Compound; System; Theory; Si-As distance (bond to the leaving group) [Å]; Si-O distance (new bond) [Å]; Angle between the new bond and the bond to the leaving group [degrees]
second intermediate in the aqueous cleavage of the Si-As bond of SiF3-AsH2 (a cluster model of arsenic-doped silicon) by F⁻; "3 further explicit waters, etchant at 1 mol/L, associative path; at this point: adduct"; B3LYP-D4/C-PCM; 2.467; 1.977; 91